DFT results

| Compound | Space group | System | Theory | Remark | Result |
|---|---|---|---|---|---|
| reaction in which H2O2 in water oxidizes the gallium–arsenic bond of the GaAs model cluster Ga(OH)2(H2O)-AsH2 | - | no additional explicit water molecules, 1 M etchant, stepwise oxidation | ωB97M-V/SMD//B3LYP-D4 | this method missed its lab check; probably too high, as this functional overestimates saddles with a long O-O bond; includes the metal's uptake of water; the metal may hold too few waters | Gibbs energy of the second transition state relative to the separated reactants (Ga-O forms, As-O forms, Ga-As breaks, O-O breaks and 2 H transfers, 25 °C) 125.6 kJ/mol |
| iPrOH adsorbed on bare α-quartz SiO2(0001), closed by siloxane bridges | - | coverage 0.70 per nm², intact | RPBE-D3//r²SCAN+rVV10 | not checked against measurements | adsorption energy E_ads (negative = exothermic) -0.34 eV |
| unimolecular decomposition of ReI2(g) to ReI(g) and I(g) | - | - | PBE0-D3(BJ)//ωB97X-D3(BJ) | not checked against measurements; a ground state's spin is unsure | bond dissociation energy (BDE) at 0 K 3.48 eV |
| monoclinic ZrO2 | P21/c | Al on Zr's site next to interstitial H, charge 0 | r²SCAN | such values missed their lab check | ΔEB(O 1s) w.r.t. perfect bulk (initial-state approx., 1 atom, 1.2 Å from defect center) 1.15 eV; ΔEB(O 1s) w.r.t. perfect bulk (initial-state approx., 1 atom, 1.6 Å from defect center) -0.21 eV; ΔEB(O 1s) w.r.t. perfect bulk (initial-state approx., 1 atom, 2.2 Å from defect center) -0.29 eV; ΔEB(O 1s) w.r.t. perfect bulk (initial-state approx., 1 atom, 2.3 Å from defect center) -0.21 eV; ΔEB(O 1s) w.r.t. perfect bulk (initial-state approx., 1 atom, 2.7 Å from defect center) -0.29 eV; ΔEB(O 1s) w.r.t. perfect bulk (initial-state approx., 1 atom, 2.8 Å from defect center) -0.59 eV |
| dissociation of adsorbed Ti(NH2)F4 into adsorbed Ti(NH)F4 and H on the N/Ti-terminated TiN(100) surface | - | - | harmonic transition-state theory on optB88-vdW//rev-vdW-DF2 | the same calculation in rev-vdW-DF2 missed its lab check on barriers | log10 of the rate constant of the forward reaction in s⁻¹ at 200 °C -0.1; log10 of the rate constant of the forward reaction in s⁻¹ at 300 °C 2.1; log10 of the rate constant of the forward reaction in s⁻¹ at 400 °C 3.7; 300 °C reverse rate constant per site at unit coverages, log10(k/s⁻¹) 7.0 |
| Y–In pair (neutral atoms, isolated) | - | lowest-lying state found, measured from the free-atom dissociation limit | scalar-relativistic LDA | not checked against measurements | interaction potential at an internuclear distance of 1.3 Å 65.83 eV; interaction potential at an internuclear distance of 1.4 Å 44.72 eV; interaction potential at an internuclear distance of 1.5 Å 30.35 eV; interaction potential at an internuclear distance of 1.6 Å 20.52 eV; interaction potential at an internuclear distance of 1.8 Å 9.119 eV; interaction potential at an internuclear distance of 2 Å 3.465 eV |
| gaseous NbO2(OH)⁻ | - | doublet, anion of: hydroxodioxoniobium | ωB97X-D3(BJ) | - | minimum center–ligand bond length r(Nb–O) 1.752 angstrom; maximum Nb–O distance (central atom to ligand) 1.991 angstrom; narrowest O–Nb–O angle 114 °; θ_max(O–Nb–O) 116 ° |
| N-adatom 2×2 surface of GaN(0001), covered with H | - | reaction GaCl3(g) + H* → GaCl2* + HCl(g) (exchange with a surface group; the molecule's Cl atom bonds to the surface group's H atom, and the rest of the molecule stays on the surface) at a surface N adatom, A = 1.05 nm² per surface cell | ωB97M-V//r²SCAN+rVV10 | not checked against measurements; the saddle may be that of another motion | activation barrier relative to the adsorbed state 3.39 eV; apparent activation energy (TS relative to the separated reactants) -0.10 eV; Eb,rev referenced to the adsorbed products -0.03 eV; max(Ej − Ei) over all states i and later states j of the reaction path, including the desorbed state 3.85 eV |
| Si(100)-(2×1), with one H on each dimer atom | - | reaction [C4H10O3P]* + Ru(tmm)(CO)3 → [C4H10O3P]Ru(tmm)(CO)2* + CO (Ru(tmm)(CO)3 = tricarbonyl(trimethylenemethane)ruthenium) at a full inhibitor layer of butylphosphonic acid (bound by BuPO3H2 + H* → PC4H10O3* + H2; 5.1 per nm²), less one molecule per cell,, 1.18 nm² cell | HSE06-D3(BJ)//r²SCAN+rVV10 | not checked against measurements | reaction energy to the adsorbed products, relative to the separated reactants 1.95 eV; overall reaction energy, separated reactants to separated products 1.55 eV |
| an O vacancy near the interface of Al2O3 on 4H-SiC(0001) | - | 0.8 Å into the amorphous Al2O3 from interface 1, the Si face, (0001), of 4H-SiC against Al2O3, at a site bonded to 1 Al + 1 Si, Fermi level at the VBM of 4H-SiC, against O2 molecules | r²SCAN | one site in one model; includes a wider rearrangement of the stack; not checked against measurements | formation energy for a defect charge of 0 5.77 eV |
| C2H2* dissociation to 2 CH* on the Si termination of Mo3Si(110) | - | - | harmonic transition-state theory on r²SCAN+rVV10//rev-vdW-DF2 | the same calculation in rev-vdW-DF2 missed its lab check on barriers | log10 of the rate constant of the forward reaction in s⁻¹ at 200 °C 2.8; log10 of the rate constant of the forward reaction in s⁻¹ at 300 °C 4.7; log10 of the rate constant of the forward reaction in s⁻¹ at 400 °C 6.0; 300 °C reverse rate constant per site at unit coverages, log10(k/s⁻¹) 7.6; log₁₀ of the surface reaction probability per collision from the gas phase at 300 °C 0.0 |
| PSG with a 1:8 P:Si atomic ratio (modeled as Si32P4O74) | - | one Cl2 molecule, diffusion bottleneck in a single cell, its center 1.71 Å from the closest atom of the guest-free glass, closest contact d(Cl–O) = 2.73 Å | r²SCAN+rVV10 | the glass is a bond-switching model; the gas only turns or shifts at the saddle | length of the diffusive jump over the energy barrier 0.7 angstrom; maximum host-atom displacement between the endpoints of the migration step 2.5 angstrom; barrier height of that single hop above the higher of its two minima, at coarser numerical settings 0.41 eV; ΔE‡ for that one hop from the deeper to the shallower site (coarser settings) 0.56 eV |